[r2SCAN] In1 O6 Ti3 (R3): average DOS within approximately ±0.4 eV of the Fermi level = 0.491 states/eV per atom, spin polarization P close to the Fermi level = 94.21 %, highest spin moment of any atom = 0.758 μ_B